First-principles data

When W_Ga with added H near the a-Al2O3/a-InGa3Zn2O8 interface (0.6 Å into the amorphous InGa3Zn2O8 from interface 1) is calculated with HSE06 (remark: one site in one model; a metastable level; the glass itself may hold the carrier; the passivant doesn't stay bonded at the defect; this method missed its lab check), the (+3/+2) charge transition level above the VBM of amorphous InGa3Zn2O8 is 2.71 eV. We ran TASK on near-interfacial H_i defect in an a-HfO2/a-InGa3Zn2O8 stack (0.9 Å into the amorphous InGa3Zn2O8 from interface 1, bonded to 1 O at charge +1, bonded to 1 O at charge -1) (remark: one site in one model; one charge is only metastable; includes a wider rearrangement of the stack; the H stays a proton, with its electrons on the stack's own atoms; the same calculation in HSE06 missed its lab check) and found that its (+1/0) charge transition level above the VBM of amorphous InGa3Zn2O8 is 4.38 eV.